First-principles data

Calculations on beryllium at the silicon position (BeSi) (site 2 of 2) in coesite (SiO2) (site fraction 1/8) with HSE yield a lattice constant a of 7.149 Å, a lattice constant b of 12.50 Å, a lattice constant c of 7.151 Å, a mean distance from the doped site to its 4 nearest neighbours of 1.579 Å and a change in volume per atom of 0.486 %.